Calculated properties

r2SCAN + SOC run on Ti2O(PO4)2 [P-1], electrons (remark: The electrons are so heavy that they may hop rather than move in bands, which the calculation assumes) finished: S at carrier concentration 1e+18 cm⁻³ and T = 300 K = -772 uV/K, S at carrier concentration 1e+19 cm⁻³ and T = 300 K = -574 uV/K, S at carrier concentration 1e+20 cm⁻³ and T = 300 K = -376 uV/K, S at carrier concentration 1e+21 cm⁻³ and T = 300 K = -187 uV/K
r2SCAN + SOC run on tungsten disulphide [#187], hole-type charge carriers (remark: The undoped crystal's own electrons and holes change the coefficient by 10 μV/K or more up to 10¹⁸ per cm³ at 900 K, and the second set's often at heavier doping and lower temperature too. Those values hang on the gap, and on giving electrons and holes the same relaxation time. r2SCAN usually makes a gap too narrow. HSE06 gives these bands a gap of 1.59 eV) finished: S at carrier concentration 1e+18 cm⁻³ and T = 300 K = 448 uV/K, S at carrier concentration 1e+19 cm⁻³ and T = 300 K = 253 uV/K, S at carrier concentration 1e+20 cm⁻³ and T = 300 K = 84 uV/K, S at carrier concentration 1e+21 cm⁻³ and T = 300 K = 38 uV/K
HSE06 + SOC run on AgSeF5 [#9], conduction electrons finished: S at carrier concentration 1e+18 cm⁻³ and T = 300 K = -593 uV/K, S at carrier concentration 1e+19 cm⁻³ and T = 300 K = -395 uV/K, S at carrier concentration 1e+20 cm⁻³ and T = 300 K = -205 uV/K, S at carrier concentration 1e+21 cm⁻³ and T = 300 K = -64 uV/K
r2SCAN + SOC run on aluminum orthovanadate [#82], conduction electrons finished: S at carrier concentration 1e+18 cm⁻³ and T = 300 K = -776 uV/K, S at carrier concentration 1e+19 cm⁻³ and T = 300 K = -578 uV/K, S at carrier concentration 1e+20 cm⁻³ and T = 300 K = -380 uV/K, S at carrier concentration 1e+21 cm⁻³ and T = 300 K = -188 uV/K
r2SCAN + SOC run on YNbRh2Sb2 [#31], hole-type charge carriers (remark: The undoped crystal's own electrons and holes change the coefficient by 10 μV/K or more up to 10¹⁸ per cm³ at 600 K and up to 10¹⁹ at 900 K, and the second set's often at heavier doping and lower temperature too. Those values hang on the gap, and on giving electrons and holes the same relaxation time. HSE06 gives these bands a gap of 1.07 eV) finished: S at carrier concentration 1e+18 cm⁻³ and T = 300 K = 514 uV/K, S at carrier concentration 1e+19 cm⁻³ and T = 300 K = 317 uV/K, S at carrier concentration 1e+20 cm⁻³ and T = 300 K = 131 uV/K, S at carrier concentration 1e+21 cm⁻³ and T = 300 K = 56 uV/K
r2SCAN + SOC run on Ba2LaTaO6 [#148], conduction electrons finished: S at carrier concentration 1e+18 cm⁻³ and T = 300 K = -625 uV/K, S at carrier concentration 1e+19 cm⁻³ and T = 300 K = -431 uV/K, S at carrier concentration 1e+20 cm⁻³ and T = 300 K = -260 uV/K, S at carrier concentration 1e+21 cm⁻³ and T = 300 K = -98 uV/K
HSE06 + SOC run on alpha-aluminium oxide [#167], hole-type charge carriers finished: S at carrier concentration 1e+18 cm⁻³ and T = 300 K = 728 uV/K, S at carrier concentration 1e+19 cm⁻³ and T = 300 K = 530 uV/K, S at carrier concentration 1e+20 cm⁻³ and T = 300 K = 340 uV/K, S at carrier concentration 1e+21 cm⁻³ and T = 300 K = 172 uV/K
HSE06 + SOC run on BaZn2Si2O7 [#63], hole-type charge carriers finished: S at carrier concentration 1e+18 cm⁻³ and T = 300 K = 642 uV/K, S at carrier concentration 1e+19 cm⁻³ and T = 300 K = 444 uV/K, S at carrier concentration 1e+20 cm⁻³ and T = 300 K = 249 uV/K, S at carrier concentration 1e+21 cm⁻³ and T = 300 K = 76 uV/K
HSE06 + SOC run on sulvanite Cu3NbS4 [P-43m], holes finished: S at carrier concentration 1e+18 cm⁻³ and T = 300 K = 581 uV/K, S at carrier concentration 1e+19 cm⁻³ and T = 300 K = 386 uV/K, S at carrier concentration 1e+20 cm⁻³ and T = 300 K = 206 uV/K, S at carrier concentration 1e+21 cm⁻³ and T = 300 K = 73 uV/K
r2SCAN + SOC run on Na2PdP2O7 [#15], hole-type charge carriers (remark: The holes are so heavy that they may hop rather than move in bands, which the calculation assumes) finished: S at carrier concentration 1e+18 cm⁻³ and T = 300 K = 772 uV/K, S at carrier concentration 1e+19 cm⁻³ and T = 300 K = 573 uV/K, S at carrier concentration 1e+20 cm⁻³ and T = 300 K = 374 uV/K, S at carrier concentration 1e+21 cm⁻³ and T = 300 K = 168 uV/K
r2SCAN + SOC run on K3VO(CO3)(O2)2 [#8], conduction electrons (remark: The electrons are so heavy that they may hop rather than move in bands, which the calculation assumes) finished: S at carrier concentration 1e+18 cm⁻³ and T = 300 K = -750 uV/K, S at carrier concentration 1e+19 cm⁻³ and T = 300 K = -552 uV/K, S at carrier concentration 1e+20 cm⁻³ and T = 300 K = -353 uV/K, S at carrier concentration 1e+21 cm⁻³ and T = 300 K = -155 uV/K
r2SCAN + SOC run on Sc(NH3)Cl3 [#2], hole-type charge carriers finished: S at carrier concentration 1e+18 cm⁻³ and T = 300 K = 634 uV/K, S at carrier concentration 1e+19 cm⁻³ and T = 300 K = 436 uV/K, S at carrier concentration 1e+20 cm⁻³ and T = 300 K = 242 uV/K, S at carrier concentration 1e+21 cm⁻³ and T = 300 K = 84 uV/K
HSE06 + SOC run on YAlWO6 [#163], conduction electrons finished: S at carrier concentration 1e+18 cm⁻³ and T = 300 K = -526 uV/K, S at carrier concentration 1e+19 cm⁻³ and T = 300 K = -330 uV/K, S at carrier concentration 1e+20 cm⁻³ and T = 300 K = -153 uV/K, S at carrier concentration 1e+21 cm⁻³ and T = 300 K = -70 uV/K
HSE06 + SOC run on layered LiRhO2 [R-3m], electrons finished: S at carrier concentration 1e+18 cm⁻³ and T = 300 K = -667 uV/K, S at carrier concentration 1e+19 cm⁻³ and T = 300 K = -469 uV/K, S at carrier concentration 1e+20 cm⁻³ and T = 300 K = -275 uV/K, S at carrier concentration 1e+21 cm⁻³ and T = 300 K = -108 uV/K
r2SCAN + SOC run on cubic Rb2KGaF6, conduction electrons finished: S at carrier concentration 1e+18 cm⁻³ and T = 300 K = -407 uV/K, S at carrier concentration 1e+19 cm⁻³ and T = 300 K = -216 uV/K, S at carrier concentration 1e+20 cm⁻³ and T = 300 K = -70 uV/K
r2SCAN + SOC run on Sr2PdTiO6 [I4/m], holes (remark: The undoped crystal's own electrons and holes change the coefficient by 10 μV/K or more up to 10¹⁸ per cm³ at 600 K and up to 10¹⁹ at 900 K, and the second set's often at heavier doping and lower temperature too. Those values, of which some even have their sign reversed, hang on the gap, and on giving electrons and holes the same relaxation time. r2SCAN usually makes a gap too narrow. HSE06 gives these bands a gap of 2.27 eV) finished: S at carrier concentration 1e+18 cm⁻³ and T = 300 K = 735 uV/K, S at carrier concentration 1e+19 cm⁻³ and T = 300 K = 537 uV/K, S at carrier concentration 1e+20 cm⁻³ and T = 300 K = 343 uV/K, S at carrier concentration 1e+21 cm⁻³ and T = 300 K = 166 uV/K
HSE06 + SOC run on double perovskite Ba2YSbO6 [Fm-3m], holes finished: S at carrier concentration 1e+18 cm⁻³ and T = 300 K = 742 uV/K, S at carrier concentration 1e+19 cm⁻³ and T = 300 K = 543 uV/K, S at carrier concentration 1e+20 cm⁻³ and T = 300 K = 347 uV/K, S at carrier concentration 1e+21 cm⁻³ and T = 300 K = 161 uV/K
r2SCAN + SOC run on Hg2GeSiAs4 [I-4], holes (remark: The undoped crystal's own electrons and holes change the coefficient by 10 μV/K or more up to 10¹⁹ per cm³ at 300 K, up to 10¹⁹ at 600 K and up to 10²⁰ at 900 K, and the second set's often at heavier doping and lower temperature too. Those values, of which some even have their sign reversed, hang on the gap, and on giving electrons and holes the same relaxation time. r2SCAN usually makes a gap too narrow) finished: S at carrier concentration 1e+18 cm⁻³ and T = 300 K = 26 uV/K, S at carrier concentration 1e+19 cm⁻³ and T = 300 K = 173 uV/K, S at carrier concentration 1e+20 cm⁻³ and T = 300 K = 90 uV/K, S at carrier concentration 1e+21 cm⁻³ and T = 300 K = 40 uV/K
r2SCAN + SOC run on Ca3Te2S [#164], hole-type charge carriers finished: S at carrier concentration 1e+18 cm⁻³ and T = 300 K = 388 uV/K, S at carrier concentration 1e+19 cm⁻³ and T = 300 K = 201 uV/K, S at carrier concentration 1e+20 cm⁻³ and T = 300 K = 70 uV/K, S at carrier concentration 1e+21 cm⁻³ and T = 300 K = 25 uV/K
r2SCAN + SOC run on MgCdSn2P4 [I-4], holes finished: S at carrier concentration 1e+18 cm⁻³ and T = 300 K = 525 uV/K, S at carrier concentration 1e+19 cm⁻³ and T = 300 K = 334 uV/K, S at carrier concentration 1e+20 cm⁻³ and T = 300 K = 171 uV/K, S at carrier concentration 1e+21 cm⁻³ and T = 300 K = 58 uV/K
HSE06 run on DyP [Fm-3m], holes finished: S at carrier concentration 1e+18 cm⁻³ and T = 300 K = -6 uV/K, S at carrier concentration 1e+19 cm⁻³ and T = 300 K = -6 uV/K, S at carrier concentration 1e+20 cm⁻³ and T = 300 K = -4 uV/K, S at carrier concentration 1e+21 cm⁻³ and T = 300 K = 17 uV/K
HSE06 + SOC run on CdInSbS [#160], conduction electrons finished: S at carrier concentration 1e+18 cm⁻³ and T = 300 K = -100 uV/K, S at carrier concentration 1e+19 cm⁻³ and T = 300 K = -70 uV/K, S at carrier concentration 1e+20 cm⁻³ and T = 300 K = -26 uV/K
r2SCAN + SOC run on K2NiF4-type calcium orthogermanate, conduction electrons finished: S at carrier concentration 1e+18 cm⁻³ and T = 300 K = -392 uV/K, S at carrier concentration 1e+19 cm⁻³ and T = 300 K = -202 uV/K, S at carrier concentration 1e+20 cm⁻³ and T = 300 K = -64 uV/K
r2SCAN + SOC run on CaHf(BO3)2 [#148], hole-type charge carriers finished: S at carrier concentration 1e+18 cm⁻³ and T = 300 K = 696 uV/K, S at carrier concentration 1e+19 cm⁻³ and T = 300 K = 498 uV/K, S at carrier concentration 1e+20 cm⁻³ and T = 300 K = 304 uV/K, S at carrier concentration 1e+21 cm⁻³ and T = 300 K = 136 uV/K
HSE06 run on PrBi2O4Br [#123], conduction electrons finished: S at carrier concentration 1e+18 cm⁻³ and T = 300 K = -337 uV/K, S at carrier concentration 1e+19 cm⁻³ and T = 300 K = -155 uV/K, S at carrier concentration 1e+20 cm⁻³ and T = 300 K = -44 uV/K
r2SCAN + SOC run on YAuGe [P63mc], holes (remark: The undoped crystal's own electrons and holes change the coefficient by 10 μV/K or more up to 10²⁰ per cm³ at 300 K, up to 10²⁰ at 600 K and up to 10²⁰ at 900 K, and the second set's often at heavier doping and lower temperature too. Those values, of which some even have their sign reversed, hang on the overlap, and on giving electrons and holes the same relaxation time. r2SCAN can close a real gap. HSE06 gives these bands no gap) finished: S at carrier concentration 1e+18 cm⁻³ and T = 300 K = -28 uV/K, S at carrier concentration 1e+19 cm⁻³ and T = 300 K = -27 uV/K, S at carrier concentration 1e+20 cm⁻³ and T = 300 K = -10 uV/K, S at carrier concentration 1e+21 cm⁻³ and T = 300 K = 14 uV/K
HSE06 + SOC run on hafnium pentatelluride [#63], hole-type charge carriers finished: S at carrier concentration 1e+18 cm⁻³ and T = 300 K = 0 uV/K, S at carrier concentration 1e+19 cm⁻³ and T = 300 K = 147 uV/K, S at carrier concentration 1e+20 cm⁻³ and T = 300 K = 61 uV/K
r2SCAN + SOC run on La2SiO4Se [#57], hole-type charge carriers finished: S at carrier concentration 1e+18 cm⁻³ and T = 300 K = 647 uV/K, S at carrier concentration 1e+19 cm⁻³ and T = 300 K = 448 uV/K, S at carrier concentration 1e+20 cm⁻³ and T = 300 K = 253 uV/K, S at carrier concentration 1e+21 cm⁻³ and T = 300 K = 78 uV/K
r2SCAN + SOC run on Ag2HgSiO4 [#42], hole-type charge carriers (remark: The undoped crystal's own electrons and holes change the coefficient by 10 μV/K or more up to 10²⁰ per cm³ at 300 K, up to 10²¹ at 600 K and up to 10²¹ at 900 K, and the second set's often at heavier doping and lower temperature too. Those values, of which some even have their sign reversed, hang on the gap, and on giving electrons and holes the same relaxation time. r2SCAN usually makes a gap too narrow. HSE06 gives these bands a gap of 1.09 eV) finished: S at carrier concentration 1e+18 cm⁻³ and T = 300 K = -83 uV/K, S at carrier concentration 1e+19 cm⁻³ and T = 300 K = -19 uV/K, S at carrier concentration 1e+20 cm⁻³ and T = 300 K = 231 uV/K, S at carrier concentration 1e+21 cm⁻³ and T = 300 K = 116 uV/K
r2SCAN + SOC run on SnF3 [#225], hole-type charge carriers finished: S at carrier concentration 1e+18 cm⁻³ and T = 300 K = 707 uV/K, S at carrier concentration 1e+19 cm⁻³ and T = 300 K = 508 uV/K, S at carrier concentration 1e+20 cm⁻³ and T = 300 K = 309 uV/K, S at carrier concentration 1e+21 cm⁻³ and T = 300 K = 109 uV/K
HSE06 + SOC run on C6H15NO8 [#4], hole-type charge carriers (remark: The holes are so heavy that they may hop rather than move in bands, which the calculation assumes) finished: S at carrier concentration 1e+18 cm⁻³ and T = 300 K = 755 uV/K, S at carrier concentration 1e+19 cm⁻³ and T = 300 K = 556 uV/K, S at carrier concentration 1e+20 cm⁻³ and T = 300 K = 357 uV/K, S at carrier concentration 1e+21 cm⁻³ and T = 300 K = 152 uV/K
HSE06 + SOC run on LiSr2NH2 [Pnma], holes (remark: The holes are so heavy that they may hop rather than move in bands, which the calculation assumes) finished: S at carrier concentration 1e+18 cm⁻³ and T = 300 K = 798 uV/K, S at carrier concentration 1e+19 cm⁻³ and T = 300 K = 599 uV/K, S at carrier concentration 1e+20 cm⁻³ and T = 300 K = 401 uV/K, S at carrier concentration 1e+21 cm⁻³ and T = 300 K = 206 uV/K